DFT results

At the r2SCAN level, LaMgAg2Al (I-4m2) shows a Bader volume averaged over La sites of 24.7 Å^3, a Bader volume averaged over Mg sites of 7.3 Å^3, a Bader volume averaged over Ag sites of 31.5 Å^3 and a Bader volume averaged over Al sites of 18.4 Å^3. At the r2SCAN level, Co3Ni4Ir2 (C2/m) shows a magnetic moment at the Ir site of 0.88 μ_B. According to r2SCAN+U+rVV10, MnPbSrBr₆ (P3̄1c, trigonal) has a largest magnetic moment from the spin density integrated over an atomic sphere of 4.56 μ_B. At the r2SCAN level, Cr₂W₃ (P4/mmm, tetragonal) shows a free-carrier plasma energy without interband screening of 5.05 eV, a lowest principal unscreened plasma frequency of 4.70 eV, an absorptance averaged over the solar spectrum in the opaque limit of 37 %, a fraction of daylight transmitted by a 10-nm-thick film of 14 %, a spectral extent of optical hyperbolicity of 0.00 eV and an average imaginary part of the interband relative permittivity (800–2500 nm) of 51. At the r2SCAN+rVV10 level, C16H13NO3S (P-1) shows an EFG Vzz (N) of -9.65 ×10²¹ V/m², an asymmetry parameter η of the N EFG tensor of 0.23, a N quadrupolar coupling constant CQ (absolute value) of 4.77 MHz, a highest nuclear quadrupole resonance frequency of nitrogen of 3.86 MHz, an EFG Vzz (S) of 8.24 ×10²¹ V/m² and an asymmetry parameter η of the S EFG tensor of 0.04. According to r2SCAN, AuAg₃Sr₂ (Fmmm, orthorhombic) has a formation energy from the elements of -0.4 eV atom⁻¹. According to r2SCAN+rVV10, CaNaRb₂Cl₅ (Cmcm, orthorhombic) has a calculated band gap Eg of 5.4 eV. At the r2SCAN+rVV10 level, Hg₂Tl₂Se₂S (P1̄, triclinic) shows a Bader volume averaged over Tl sites of 29.9 Å^3, a Bader volume averaged over Hg sites of 24.5 Å^3, a Bader volume averaged over Se sites of 30.9 Å^3 and a Bader volume averaged over S sites of 25.5 Å^3. According to r2SCAN, Zr2ZnN (R-3m) has a V/N of 16 Å³ per atom. At the r2SCAN level, InFeNb₂ (P4/mmm, tetragonal) (remark: metallic, and in good metals electrons carry most of the heat) shows a Pugh ratio (K/G) of 2.21, a longitudinal elastic wave velocity (vl) of 5.23 km s⁻¹, a transverse elastic wave velocity vt of 2.78 km s⁻¹, an average sound velocity of 3.10 km s⁻¹, a T_Debye of 359 K and an amorphous limit of the lattice thermal conductivity of 0.90 W/(m·K). According to r2SCAN, Rh₃Ti₂Hf (P4/mmm, tetragonal) has a V/N of 16 Å³ per atom. At the r2SCAN level, MgRaSi (P4/nmm, tetragonal) shows a wavelength at the reflectance minimum of 420 nm and a reflectivity at the dip of 46 %.